Computed values

| Crystal | System | Method | Remark | Result |
|---|---|---|---|---|
| (001)-oriented polar orthorhombic Hf₀.₅Zr₀.₅O₂ (space group Pca2_1) between short-circuited (110)-oriented tungsten electrodes | 8 cation planes thick, ordered alloy, bcc W strained to fit the film, abrupt single-domain model, polarization counted from cubic fluorite, with Nb in place of all the outermost cations and 1/2 O added for each outermost cation at its top interface, polarized toward the top interface, at the interface that the polarization points toward | r²SCAN+rVV10 | not checked against measurements | interplanar distance from the film's interfacial cation layer to the nearest electrode plane 2.56 Å; electrode rumpling (first atomic layer) 0.40 Å; Bader charge per unit area of the electrode half nearer the interface 3.34 e/nm²; average Bader charge per O atom in the film's outermost O layer -1.19 e; maximum O–cation rumpling at the film's termination (positive for O outward) 1.05 Å |
| La_ad on Si-terminated LaSi₂(112) (ThSi₂ prototype) | without reconstruction, thermodynamically most stable termination | DFT (r2SCAN) | not checked against measurements; uses lower magnetic states in which it wasn't relaxed; this ideal face wouldn't be stable in equilibrium | E_form^eff (T = 300 °C, vs. bulk crystal at exact stoichiometry) 3.09 eV |